Calculated properties

HfWN2 (Imm2)
functional: PET-OMat-S (machine-learned potential)
bulk modulus: 301 GPa

CaSrO4 (I422)
functional: MACE-MPA-0 (machine-learned potential)
bulk modulus: 94 GPa

Cd3SeTe2 (P3m1)
functional: GGA-PBE
bulk modulus: 38 GPa

MnFePtNi (P4mm)
functional: MACE-MPA-0 (machine-learned potential)
bulk modulus: 178 GPa

YScInN3 (C2/m)
functional: PET-MAD-S 1.6 (machine-learned potential)
bulk modulus: 174 GPa

NbV3C4 (Pm-3m)
functional: r²SCAN
bulk modulus: 312 GPa

ordered Ge0.125Si0.875C (R3m)
functional: PET-OMAD-S (machine-learned potential)
bulk modulus: 209 GPa

ZrCu (Pm-3m)
functional: PET-OMat-S (machine-learned potential)
bulk modulus: 114 GPa
expt.: ZrCu (amorphous): bulk modulus = 121.5 GPa (ultrasonic velocity)